formula & case & functional & Cp–Ti–Cp bond angle [deg] \\
\hline
gaseous TiCp2Cl2⁺ & doublet, cation of: dichlorobis(cyclopentadienyl)titanium & ωB97X-D3(BJ) & 125 \\